Simulation summary

compound; symmetry; theory; remark; result; expt.
3C-CSi; F-43m; PBE0@PBE; -; calculated band gap 2.9 eV; band gap = 2.3 eV (3C, indirect)
BiNa2O6Sb; R3; MACE-MPA-0 (machine-learned potential); without LO-TO splitting; highest optical phonon frequency at Γ 585 cm⁻¹; -